First-principles data

When a 2D slab of TiCrS4 (P2/m) (1 ML) is calculated with rev-vdW-DF2, the DOS near EF (about ±0.2 eV) is 0.313 states/eV per atom, the spin polarisation in the vicinity of the Fermi level is 72.89 % and the largest local spin magnetic moment μ_spin is 2.174 μ_B. We ran PBEsol on ZrTaC2 (Pmm2) and found that its lattice parameter a is 3.215 angstrom, its b lattice parameter is 4.534 angstrom and its c lattice constant is 9.659 angstrom. We ran HSE03 on Sn2ZnO3 (P21/m) and found that its calculated band gap is 1.4 eV. When ordered Sn0.5Si0.25Ge0.25 (P-4m2) is calculated with PBE+D3 (remark: doubtful: it includes the strain energy of another functional's geometry), the energy relative to the composition-weighted average of SiGe3 and Sn3Si in their P-4m2 forms is 30.26 meV atom⁻¹. When ordered AgAlSe0.5S1.5 (C2) is calculated with PBEsol, the enthalpy of formation is -0.7 eV per atom. When a neutral Hf-on-Ti antisite in HfTiO4 (P-421m) (24-atom cell, from the pure elements) is calculated with WC (remark: doubtful: it includes the strain energy of another functional's geometry), the E_form is -1.1 eV. When ordered Cs2Hf0.5Zr0.5I4Br2 (C2/m) is calculated with PBEsol (remark: doubtful), the electron effective mass is 1.11 mₑ. When PdNi2 (P-3m1) is calculated with PET-OMat-S (machine-learned potential), the single-crystal elastic constant C44 is 70.96 GPa, the Voigt-Reuss-Hill Poisson ratio ν_VRH is 0.319, the longitudinal sound velocity vl (polycrystalline) is 5.400 km s⁻¹, the polycrystalline transverse sound velocity is 2.783 km s⁻¹ and the ΘD (elastic) is 399.8 K.